{"compound": "RbAg2Au3", "space_group": "Cmmm", "method": "DFT (r2SCAN)", "bulk modulus B [GPa]": 70}
{"compound": "BiSbC3H6Te2Cl2", "space_group": "Pm, No. 6", "method": "hybrid DFT (HSE06)", "calculated band gap [eV]": 1.53}
{"compound": "KCo2As2", "space_group": "I4/mmm", "method": "DFT (r2SCAN)", "cell volume per atom [Å³ per atom]": 19.1}
{"compound": "1T-PtS2", "method": "HSE06, on the structure from r2SCAN+rVV10", "HSE06 electronic dielectric constant": 12.91}
{"compound": "SrCa3Al2Ge2O12", "space_group": "Pm", "method": "r2SCAN+rVV10", "density ρ [g/cm^3]": 4.77, "decomposition energy ΔEd (compound minus competing phases) [meV/atom]": 100, "cohesive energy [eV/atom]": 5.66, "DOS at the Fermi level [per eV per atom]": 0.36}
{"compound": "Cs3As6P", "space_group": "P41, No. 76", "method": "r2SCAN+rVV10", "cell volume per atom [Å³ per atom]": 37.0}
{"compound": "InNbO2F", "space_group": "P4/mmm, No. 123", "method": "DFT (r2SCAN)", "bulk modulus B [GPa]": 145}
{"compound": "ScZr3CN3", "space_group": "Pm-3m, No. 221", "system": "spin-orbit: if heavy", "method": "DFT (r2SCAN)", "ρph(300 K) along the best-conducting direction (r2SCAN, SOC-corrected where applicable) [μΩ cm]": 12.96, "maximum-to-minimum directional resistivity ratio from r2SCAN with any spin-orbit coupling correction": 1.00, "electrical resistivity due to phonon scattering at 77 K in the Ziman approximation, using r2SCAN with any correction for spin-orbit interaction [μΩ cm]": 0.73, "temperature coefficient of resistivity (TCR) due to electron-phonon scattering at 300 K [% per K]": 0.482, "r2SCAN Drude scattering time τ of electrons at 300 K, including any SOC correction [fs]": 10.2, "Drude plasma energy at the r2SCAN level, with any correction for the spin-orbit interaction [eV]": 6.08}
{"compound": "TaAlSi", "space_group": "Cmcm, No. 63", "method": "r2SCAN+D4", "E_form [eV/atom]": -0.37}
{"compound": "Li2CuAs", "space_group": "P63/mmc, No. 194", "method": "DFT (r2SCAN)", "E_form [eV/atom]": -0.59}
{"compound": "KAsTeS", "space_group": "Cc, No. 9", "method": "r2SCAN+rVV10", "cell volume per atom [Å³ per atom]": 30.9}
{"compound": "ordered SnTe0.5S0.5", "space_group": "Pmn21, No. 31", "method": "DFT (r2SCAN)", "bulk modulus B [GPa]": 20}
{"compound": "Tl2Sb2O(PO4)2", "space_group": "P-1", "method": "DFT (r2SCAN)", "cell volume per atom [Å³ per atom]": 18.1}
{"compound": "In2S15", "space_group": "R3, No. 146", "method": "hybrid DFT (HSE06)", "E_form [eV/atom]": -0.12}
{"compound": "AuAlTe2", "space_group": "Pna21, No. 33", "method": "hybrid DFT (HSE06)", "net magnetic moment μ [μB per atom]": 0.00}
{"compound": "InMo3Se6", "space_group": "P-62m, No. 189", "method": "DFT (r2SCAN)", "E_form [eV/atom]": -0.57}